Calculated properties

| formula | space group | case | functional | remark | result |
|---|---|---|---|---|---|
| individual Cu adatom on top of the second pseudomorphic Cu layer on Pt(111) | - | - | GGA-PBEsol | the added element's arrangement is assumed | distance to the nearest Cu atom (at the easiest hop's saddle) 2.31 Å; height above the clean surface's outermost atom (at the easiest hop's saddle) 1.56 Å; Bader charge (at the easiest hop's saddle) -0.05 e; magnitude of its Hirshfeld spin moment (at the easiest hop's saddle) 0.00 μB |
| SiH2CH3 adsorbed on Si-terminated NiSi2(111) precovered with 15.6 Ni per nm² | - | surface cell area 1.15 nm² | optB88-vdW//rev-vdW-DF2 | the same calculation in rev-vdW-DF2 missed its lab check on clean surfaces | formation energy (against CH4(g), SiH4(g) and H2(g)) -1.18 eV; change in adsorption energy from the clean surface (positive if weaker) -0.65 eV |
| gallium zinc oxide (amorphous, 5 Ga per 1 Zn) | - | O atom (neighbours Ga at 1.87 Å (which has 4 O), Ga at 1.88 Å (5 O), Ga at 1.89 Å (4 O); 2.45 Å from the defect) at an O vacancy (charge 0; the missing O was bonded to 2 Ga and 1 Zn; nearest metals Ga at 1.3 Å, Zn at 1.8 Å, Ga at 2.4 Å, Ga at 2.9 Å and Zn at 3.5 Å), spectral broadening 1 eV, measured ZnO peak used as the energy calibration standard | r2SCAN with a full core hole | such values missed their lab check; a learned potential made the glass | onset of the O K-edge absorption (where the cross-section reaches 0.25 Mb) 532.97 eV; centroid of the O K-edge absorption (over 528 to 548 eV) 538.81 eV; peak energy of the O K-edge absorption (1st of 2 peaks) 535.0 eV; peak energy of the O K-edge absorption (2nd of 2 peaks) 539.0 eV |
| HfSiO4 | I41/amd | B on Si's site next to Y on Hf's site, charge -1, spin 1/2, about Cs symmetry, nucleus: Si with 4 O at 1.62 to 1.63 Å, 4.84 Å from the atom with the most spin | DD-PBE0 on HSE06 geometries | the isotropic part lacks core polarization | isotropic ²⁹Si hyperfine coupling a 0.95 MHz; axial ²⁹Si hyperfine coupling b (A∥ = a + 2b) -0.33 MHz |
| TiSi2 (titanium disilicide) | No. 63 | P bound to the Ti vacancy, vacancy creation plus P insertion beside 8 Si, PH3 dissociating to supply P and give off H2, removed Ti at the pure element's chemical potential | r²SCAN | not checked against measurements | solution energy (without zero-point energy) 4.58 eV; solution energy (with zero-point energy) 4.39 eV |
| Pd in place of one Nb atom 2.2 Å below the Nb(110) surface | - | - | rev-vdW-DF2 | - | height of Pd above the clean surface's top atoms -2.29 Å; displacement of Pd from the lattice site 0.05 Å; distance from Pd to the nearest Nb 2.82 Å; Bader charge of Pd -1.16 e; largest displacement of a host atom 0.06 Å |
| wurtzite ZnO | P63mc | Ir on Zn's site, charge 0, spin 3/2, about C3v symmetry, nucleus: O with 4 Zn at 1.97 to 1.98 Å, 3.31 Å from the atom with the most spin | r2SCAN on HSE06 geometries | in a test radical the isotropic part was over 25% off the all-electron value | isotropic ¹⁷O hyperfine coupling a -1.87 MHz; axial ¹⁷O hyperfine coupling b (A∥ = a + 2b) -0.45 MHz |
| reaction Al(N(CH3)2)2(Cp)* → Al(N(CH3)2)(Cp)* + N(CH3)2* on Al/Cu-terminated η2-CuAl(001) (axes b < c < a) | - | - | RPBE//rev-vdW-DF2 | - | energy of the transition state relative to the gas-phase reactant -0.68 eV |
| beta-phase Ga2O3(010), fluorinated and restructured, with terminal and bridging F, 2 F having replaced each of 2.2 O per nm² | - | 1.37 nm² surface cell | HSE06//r2SCAN+rVV10 | a rebuilt layer, which a real surface needn't reach | highest occupied level of the slab's upper half (relative to vacuum) -9.70 eV |
| α-Al2O3 | R-3c | Ca on Al's site next to N on O's site, charge +1, spin 1/2, about C1 symmetry, nucleus: O with 4 Al at 1.82 to 2.02 Å, 2.71 Å from the atom with the most spin | DD-PBE0 on HSE06 geometries | this charge is never the stable one | isotropic ¹⁷O hyperfine coupling a -5.13 MHz; axial ¹⁷O hyperfine coupling b (A∥ = a + 2b) -3.81 MHz; quadrupole coupling eQVzz/h of ¹⁷O 2.75 MHz; net spin on the atom (in its Voronoi cell) 0.021 electrons |
| chd* → cyclo[CH2CHCHCHCHCH]* + H* on the (0001) facet of Ru precovered with 5.9 CH3 per square nanometre | - | 1.02 nm² cell, chd: 1,3-cyclohexadiene | RPBE//rev-vdW-DF2 | any barrier to entering the layer is left out | energy of the transition state relative to the gas-phase reactant 1.22 eV |
| bare Mo(110) surface | - | band of the in-plane vibration of H bonded to three Mo (mixed with the up-and-down vibration of H bonded to three Mo; the 3rd highest in wavenumber of 3 such; one mode per cell) at the reacting site after the step SiH2* → SiH* + H* (earlier: SiH4 dissociates at its bond to H, then the fragment gives H to the face), cell area 1.1 nm² | GGA-PBEsol | such values missed their lab check in r2SCAN+rVV10; the product may have lower forms | harmonic wavenumber 806 cm-1 |
| diamond cubic silicon | - | complex formed by a substitutional Te impurity and a substitutional Sb impurity (Te_Si–Sb_Si), charge 0, spin 1/2, about C3v symmetry, nucleus: Te with 3 Si at 2.56 to 2.57 Å and 1 Sb at 3.25 Å, part of the defect, 2.56 Å from the atom with the most spin | DD-PBE0 on HSE06 geometries | the cell is far too small for this state | net spin on the atom (in its Voronoi cell) 0.028 electrons |
| 4H-SiC(000-1) with one H per top C atom, after an uptake of 1.0 HCl nm⁻² | - | removal of one surface atom as SiCl(g), 0.98 nm² surface cell | HSE06//r2SCAN+rVV10 | not checked against measurements; a rebuilt layer, which a real surface needn't reach; an upper bound; on the hexagonally stacked one of this polytype's two terraces | removal energy (at the easiest site found, with any ligands taken from the surface) 8.83 eV |
| reaction Ti(CH3)(Cp)* → Ti(Cp)* + CH3* on Si/Ti-terminated Ti5Si3(0001) | - | - | r2SCAN+rVV10//rev-vdW-DF2 | the same calculation in rev-vdW-DF2 missed its lab check; run without spin, with rev-vdW-DF2's change with spin added; the program warned about an electronic state | activation barrier from the adsorbed reactant 0.68 eV |
| amorphous layers of HfO2 and SiO2 between TiN(001) contacts with 1.7 × 10¹⁴ cm⁻² of additional oxygen | - | O atom (bonded to 3 Hf at 1.95 to 2.21 Å; 3.3 Å from the defect's centre; 4.3 Å into the amorphous HfO2 from the electrode's outer plane) at Cl on O's site (2.4 Å into the amorphous HfO2 from the electrode's outer plane) in a stack | r²SCAN | one small model of the interface; the stack has a lower, rebuilt form; includes a wider rearrangement of the stack | Bader charge of O (ground state) -1.31 e; gain of electrons on the atom with a core hole (in the bands within about 1 eV of the Fermi level) 0.01 |
| bare Rh(111) | - | C atom (bonded to H, 2 C and Ru; one of 4 alike) of intact adsorbed Ru(EtCp)2, coverage 1.01 per nm² | r2SCAN+rVV10 | partly dissociated, with a bond stretched by over 18% | bond length C-H 1.08 Å; bond length C-C 1.43 Å; bond length C-Ru 2.17 Å; height above the adsorbate-free surface's top heavy atom 3.7 Å |
| indium gallium oxide (amorphous, 2 In per 1 Ga) | - | O atom (bonded to 3 In and 1 Ga; 2.80 Å from the defect) at an O vacancy (charge +2; the missing O was bonded to 2 In and 1 Ga; nearest metals In at 2.0 Å, In at 2.1 Å, Ga at 2.4 Å, In at 2.9 Å and Ga at 3.4 Å) | LAK on r2SCAN geometries | such values missed their lab check; a learned potential made the glass; includes a lasting rearrangement of the glass | quadrupole coupling C_Q of ¹⁷O -2.84 MHz |
| bare tetragonal W2N(001), of the β-Mo2N type | - | ordered monolayer of the thiol C6H6S (R-SH → RS* + ½ H2, R = phenyl), 3.64 molecules per nm², 2 per cell | rev-vdW-DF2 | this kind of calculation missed its lab check; such tilts were far too large; a ring has leant over, and binds through its carbons | mean tilt of the tails from the surface normal 40.5 degrees |
| ZnInGaO4 (indium gallium zinc oxide) | No. 160 | Fe substituting for In (Fe_In), ordered approximant, q = +1 defect with 4 unpaired e⁻, 1E20 defects/cc, free-carrier scattering not included | PBEsol (partly with r2SCAN force constants) + T-matrix and Boltzmann transport | the same calculation in r2SCAN missed its lab check on dopants that give free carriers; leaves out scattering by the defect's spin or reorientation; the change in the bonds probably reaches beyond the atoms calculated; the real, disordered material conducts heat much less well | mean phonon-defect scattering rate from the mass change alone (0.5 THz) 0.0045 ns⁻¹; mean phonon-defect scattering rate from the mass change alone (1 THz) 0.069 ns⁻¹; mean phonon-defect scattering rate from the mass change alone (1.5 THz) 0.35 ns⁻¹; mean phonon-defect scattering rate from the mass change alone (2 THz) 0.82 ns⁻¹; mean phonon-defect scattering rate from the mass change alone (3 THz) 10 ns⁻¹; mean phonon-defect scattering rate from the mass change alone (4 THz) 17 ns⁻¹ |
| amorphous Ga-Zn oxide (Ga:Zn = 1:1) | - | Zn atom (with a share of the trapped electrons; neighbours O at 1.94, 2.01 and 2.16 Å; nearest metal Ga at 2.53 Å; 1.73 Å from the defect) at an O vacancy with one H 2.5 Å away (charge -1; as H on metal; the missing O was bonded to 1 Ga and 2 Zn; the metals nearest to the vacant site are Ga at 1.6 Å, Zn at 1.7 Å, Zn at 2.2 Å, Ga at 2.9 Å and Ga at 3.3 Å) | r2SCAN ΔSCF | not checked against measurements; a learned potential made the glass; metals trap two of the electrons; without the cell's charged background, about 0.2 eV higher per unit of positive charge | core-level Zn 2p binding-energy shift (relative to its element's mean in the defect-free film) -0.19 eV |
| aqueous Zr-O scission with F⁻ as the etching species (Zr(OH)3-OZr(OH)3 cluster for ZrO2) | - | with 2 extra explicit water molecules and 1 M etchant, route where the new group first attaches to the metal | PBE0-D3(BJ)/SMD//B3LYP-D4 | this method missed its lab check; includes the metal's uptake of water; the metal may hold too few waters; forms with a further bridge, which can be much lower, were left out | Gibbs energy of the product complex relative to the separated reactants (25 °C) -33.7 kJ/mol |
| thermal ALD of Al3Ti on Al-terminated Al3Ti(110) from TiCpCl3, then AlH(CH3)2 | - | doses: 10 Pa for 2 s then 100 Pa for 10 s, with 5 s purges | a mean-field microkinetic model on rev-vdW-DF2 (worse than guessing on published processes) | this model missed its lab check; the model has no sink for the precursor's carbon, so any that stays limits growth; the cycles deposit an excess of the co-reactant's metal, with solid C favoured; the co-reactant alone keeps depositing its own metal | net Al growth per cycle (400 °C) 830 atoms/nm² |
| VSi2 | P6222 | S migration by the interstitial mechanism, on the way S takes a site of Si and pushes that atom out, in the fastest direction, within the (001) plane, under 1 bar of S2, as if the solution stayed dilute and no compound formed | RPBE + harmonic transition-state theory on rescaled r2SCAN geometries and vibrations | not checked against measurements; an unconverged hop may be higher; reaching this path from the most stable site may cost more | log10 of the permeability in atoms/(m s) (100 °C) -52.7; log10 of the permeability in atoms/(m s) (400 °C) -21.8; log10 of the permeability in atoms/(m s) (800 °C) -7.4 |
| α-cristobalite SiO2(101) with 4.9 single silanols per nm² | - | band of the O-H stretch of weakly hydrogen-bonded OH bonded to Si (4 modes per cell) at the reacting site before the step O-MoOCl3* + H2O → O-MoOCl2(OH)* + HCl (earlier: MoOCl4 binds at O-H and loses Cl as HCl), 1.6 nm² cell | r2SCAN+rVV10 | such values missed their lab check in r2SCAN+rVV10 | harmonic wavenumber (intensity-weighted mean) 3749 cm-1; harmonic wavenumber with D in place of H 2731 cm-1 |
| amorphous In-Ga-Zn oxide (In:Ga:Zn = 2:3:1) | - | In atom (with a share of the trapped electrons; neighbours O at 2.21, 2.26, 2.50 and 2.52 Å; nearest metal In at 2.91 Å; 2.82 Å from the defect) at interstitial H (charge -1; as a hydroxyl; nearest metals Ga at 2.3 Å, Ga at 2.3 Å, Ga at 2.7 Å, In at 2.8 Å and In at 2.9 Å) | r²SCAN | such values missed their lab check, which had only other elements; a learned potential made the glass; metals trap two of the electrons, and in HSE06 such forms are almost never as stable as charge +1 | quadrupole coupling C_Q of ¹¹⁵In -333 MHz; field-gradient asymmetry η 0.14 |
| Mo(NH3)P(PF3)3_ads → MoP(PF3)3_ads + NH3_ads on Mo2N(001) (β phase, Mo/N surface termination) | - | - | RPBE//rev-vdW-DF2 | - | activation barrier from the adsorbed reactant 0.18 eV |
| indium gallium oxide (amorphous, 1 In per 5 Ga) | - | O atom (bonded to 3 Ga; 3.73 Å from the defect) at an O vacancy (charge +2; the missing O was bonded to 3 Ga; nearest metals Ga at 2.1 Å, Ga at 2.4 Å, Ga at 3.0 Å, Ga at 3.1 Å and Ga at 3.6 Å) | LAK on r2SCAN geometries | such values missed their lab check; a learned potential made the glass; includes a lasting rearrangement of the glass | quadrupole coupling C_Q of ¹⁷O 4.69 MHz |
| amorphous oxide with a metal composition of In:Ga:Zn = 1:4:1 | - | Ga atom (bonded to 4 O; 2.83 Å from the defect) at interstitial H (charge -1; as H on metal; nearest metals Zn at 1.7 Å, In at 1.8 Å, Ga at 2.8 Å, Ga at 2.9 Å and Ga at 3.4 Å) | r²SCAN | not checked against measurements; a learned potential made the glass; usually not the lowest form at this charge; without the cell's charged background, about 0.2 eV higher per unit of positive charge; with the core hole its sign may differ | initial-state Ga 1s binding-energy shift (relative to its element's mean in the defect-free film) -0.38 eV; initial-state Ga 1s binding-energy shift (relative to the same atom without the defect) -0.21 eV |
| the gas-phase protolysis CuI + (CH3)3CNH2 → Cu((CH3)3CNH) + HI | - | - | r2SCAN-D4//ωB97X-D3(BJ) | the same calculation in ωB97M-V missed its lab check on transition metals' reaction enthalpies | reaction enthalpy at 298 K 160.4 kJ/mol |
| amorphous As2Se3 | - | one H2O molecule, at one cell's bottleneck, centred 2.18 Å from the nearest atom of the undisturbed glass, closest contact H to Se 2.28 Å | PBE0-D3(BJ) on r2SCAN+rVV10 geometries | not checked against measurements; a learned potential made the glass | barrier to permeation (highest point of the easiest path through the glass, relative to the free gas) -0.08 eV; barrier to diffusion (highest point of the easiest path through the glass, relative to the lowest site) 0.50 eV |
| initially bare TiN(100), after adsorbing 16.8 S per nm² | - | 0.71 nm² cell | r2SCAN+rVV10 | a rebuilt layer, which a real surface needn't reach; the slab may be too thin | mean Bader charge before the modification (lifted surface Ti bonded to 3 S of the added atoms) 1.84 e; mean Bader charge after the modification (lifted surface Ti bonded to 3 S of the added atoms) 1.85 e; mean length of the intact back bonds to N before the modification (lifted surface Ti bonded to 3 S of the added atoms) 2.118 Å; mean length of the intact back bonds to N after the modification (lifted surface Ti bonded to 3 S of the added atoms) 1.976 Å |